Simulation summary

PBEsol gives a Ga substitutional on Cu (GaCu) in CuCr2Se4 (copper chromium selenide) [I41/amd, no. 141] (1 of 4 replaced) a substitutional energy of -0.49 eV.
r2SCAN+rVV10 gives a Bi substitutional on Pb (BiPb) in K2PbO3 (potassium lead oxide) [Cmc21, no. 36] (1 of 6 replaced) a substitutional energy of 0.10 eV.
PBEsol gives a Mn substitutional on Sc (MnSc) in ScNiZn4 intermetallic [Pmma, no. 51] (1 of 4 replaced) a substitutional energy of 2.27 eV.
r2SCAN predicts that an O substitutional on N (ON) (site 3 of 4) in Al2 In1 N2 P1 [Cm, no. 8] (1 of 12 replaced) has a substitutional energy of -1.27 eV.
MS-B86bl gives a Li substitutional on Ga (LiGa) in chalcopyrite AgGaTe2 (1 of 8 replaced) (remark: doubtful: it includes the strain energy of another functional's geometry) a substitutional energy of 0.16 eV.
HSE06 predicts that C substituting for N (site 2 of 3) in Sc4In3N7 [R3] (1 in 14) has a substitutional energy of 4.08 eV.
SG4 gives a Cs substitutional on Ra (CsRa) in RaAl2Te4 (radium aluminum telluride) [I422, no. 97] (1 of 4 replaced) a substitutional energy of 2.42 eV.
r2SCAN+SOC predicts that a Sb substitutional on Sn (Sb_Sn) in A15 V3Sn (1 of 8 replaced) (remark: doubtful: it includes the strain energy of another functional's geometry) has a substitutional energy of -0.71 eV.
HSE06 predicts that a Pd substitutional on Ni (PdNi) (site 2 of 2) in TiNi3Si8 (titanium nickel silicide) [R-3m, no. 166] (1 of 12 replaced) has a substitutional energy of 0.66 eV.
PBEsol gives a Cd substitutional on Al (CdAl) (site 2 of 4) in kyanite (Al2SiO5) (1 of 8 replaced) a substitutional energy of 7.72 eV.
r2SCAN+rVV10 gives a Cr substitutional on Mo (CrMo) (site 2 of 3) in Mo3 S2 Se6 W1 [Pm, no. 6] (1 of 6 replaced) a substitutional energy of 1.07 eV.
PBEsol predicts that a H substitutional on O (HO) in β-PbO2 (1 of 16 replaced) has a substitutional energy of 1.96 eV.
HSE06 predicts that a Hf substitutional on Pb (HfPb) (6-fold site) in tetragonal Pb3O4 (1 of 12 replaced) (remark: doubtful: two programs disagree under PBEsol) has a substitutional energy of -8.10 eV.
PBEsol predicts that a Cl substitutional on S (ClS) (site 5 of 6) in Mg3CdZn2S6 (magnesium cadmium zinc sulfide) [R3m, no. 160] (1 of 18 replaced) (remark: doubtful: it relaxed to a cell whose proportions differ from the given one's by over 8%) has a substitutional energy of 1.02 eV.
r2SCAN gives a Pb substitutional on Al (PbAl) (site 6 of 6) in Al6 As1 N2 P3 [Cm, no. 8] (1 of 18 replaced) a substitutional energy of 3.48 eV.
r2SCAN predicts that a Ga substitutional on Al (GaAl) in Al2 Ba1 O7 Sb2 [R32, no. 155] (1 of 8 replaced) has a substitutional energy of 3.25 eV.
optB88-vdW gives a Zn substitutional on In (ZnIn) in InSnSb (indium tin antimonide) [P3m1, no. 156] (1 of 9 replaced) (remark: doubtful: it includes the strain energy of another functional's geometry) a substitutional energy of 0.30 eV.
HSE06 predicts that an Au substitutional on Ag (AuAg) in chalcopyrite AgGaS2 [I-42d, no. 122] (1 of 8 replaced) (remark: doubtful: it includes the strain energy of another functional's geometry) has a substitutional energy of 0.75 eV.
optB88-vdW gives Sn substituting for Y in YAlO3 [Pnma] (1 in 8) (remark: doubtful: it includes the strain energy of another functional's geometry) a substitutional energy of 7.39 eV.
HSE06 predicts that a B substitutional on Ga (BGa) in InGaAs2 (indium gallium arsenide) [R-3m, no. 166] (1 of 7 replaced) (remark: doubtful: it includes the strain energy of another functional's geometry) has a substitutional energy of 0.46 eV.
MACE-MPA-0 (machine-learned potential) gives a Pb substitutional on Cu (PbCu) in chalcopyrite CuBS2 (1 of 8 replaced) a substitutional energy of 2.33 eV.
HSE06 gives Ga substituting for Pb (next to 4 Se and 2 Te) in Pb3SnSe3Te [Amm2] (1 in 12) (remark: doubtful: it includes the strain energy of another functional's geometry) a substitutional energy of 0.96 eV.
PBEsol predicts that a La substitutional on Ce (LaCe) in CeFe2P2 (cerium iron phosphide) [I4/mmm, no. 139] (1 of 5 replaced) has a substitutional energy of 0.15 eV.
r2SCAN+D3(BJ)-ATM predicts that a Ta substitutional on Zr (TaZr) in ZrPdSi (zirconium palladium silicide) [Pnma, no. 62] (1 of 8 replaced) has a substitutional energy of 1.32 eV.
r2SCAN gives a S substitutional on Se (SSe) (site 2 of 3) in a sheet of Hf2 Pt1 Se3 Te3 (1 of 9 replaced) a substitutional energy of -0.30 eV.
MACE-MPA-0 (machine-learned potential) gives a Pb substitutional on Si (PbSi) in Mn5Si3-type Nb5Si3 (1 of 12 replaced) a substitutional energy of 2.97 eV.
PET-OMat-S (machine-learned potential) gives a Fe substitutional on Ga (FeGa) in Ga2 S2 Te1 [I41md, no. 109] (1 of 16 replaced) a substitutional energy of 1.50 eV.
r2SCAN predicts that a Na substitutional on Mg (NaMg) in ilmenite-type MgTiO3 (1 of 8 replaced) has a substitutional energy of 4.77 eV.
PBEsol gives V substituting for Mn in θ-MnN [I4/mmm] (1 in 16) a substitutional energy of -1.43 eV.
r2SCAN+rVV10+SOC gives Sc substituting for Sr (13-fold site) in Ba5Sr5Mg2 [C2/m] (1 in 15) (remark: doubtful: it includes the strain energy of another functional's geometry) a substitutional energy of 1.20 eV.
BLYP predicts that an Al substitutional on Ni (AlNi) in ZrNiSi2 (zirconium nickel silicide) [Cmcm, no. 63] (1 of 8 replaced) (remark: doubtful: it includes the strain energy of another functional's geometry) has a substitutional energy of 2.86 eV.
BLYP predicts that a Zr substitutional on Nb (Zr_Nb) in TiNbV4 intermetallic [F-43m, no. 216] (1 of 4 replaced) (remark: doubtful: it includes the strain energy of another functional's geometry) has a substitutional energy of 0.27 eV.